{"formula": "hexagonal C2InTi4Zn", "sg": "P-6m2, no. 187", "xc": "SCAN", "electronic DOS in a window of about ±0.2 eV centered on the Fermi energy [states/eV per atom]": 0.542}
{"formula": "TiNiSi2", "sg": "P4/nmm", "xc": "GGA-PBEsol", "electronic DOS in a window of about ±0.2 eV centered on the Fermi energy [states/eV per atom]": 0.709, "Hill-averaged shear modulus G_H [GPa]": 99.99, "isotropic Young's modulus in the Voigt–Reuss–Hill (VRH) scheme [GPa]": 245.2, "elastic stiffness c11 [GPa]": 269.5, "elastic stiffness c12 [GPa]": 115.7, "elastic stiffness c13 [GPa]": 91.16}